First-principles data

Q: What does PBEsol give for ScGaAl2N4 [P3m1]?
A: The θ$_{D}$ from elastic constants is 652.2 K.